Formula & Space group & System & Functional & d$_{min}$(Cd–P), q = 0 [Å] & off-center displacement of Cd (charge state 0) [Å] & d$_{min}$(Cd–P), q = -1 [Å] & off-center displacement of Cd (charge state -1) [Å] \\
\hline
ordered Ga$_{0.75}$Al$_{0.25}$P & P$\bar{4}$3m, No. 215 & $\mathrm{Cd_{Al}}$ defect, an ordered alloy & HSE06 hybrid DFT & 2.47 & 0.05 & 2.49 & 0.01 \\